First-principles data

We ran r²SCAN on missing O atom with N added, near the boundary of amorphous HfO$_2$ on amorphous InGaZn$_4$O$_7$ (0.2 Å into the a-HfO$_2$ from interface 1) (remark: one site in one model; a metastable level in HSE06; the glass itself may hold the carrier; includes a wider rearrangement of the stack; the same calculation in HSE06 missed its lab check) and found that its ε(+2/+1) − E$_{VBM}$, a-InGaZn$_4$O$_7$ is 0.94 eV and its ε(+1/0) − E$_{VBM}$, a-InGaZn$_4$O$_7$ is 1.06 eV. We ran TASK on V_O near the a-Al$_2$O$_3$/a-InGaZn$_4$O$_7$ interface (0.2 Å into the a-Al$_2$O$_3$ from interface 1) (remark: one site in one model; one charge is only metastable; a nearby site is lower; a lower state of another sort isn't counted; a lower structure may be missing; the same calculation in HSE06 missed its lab check) and found that its ε(+2/+1) − E$_{VBM}$, a-InGaZn$_4$O$_7$ is 2.36 eV.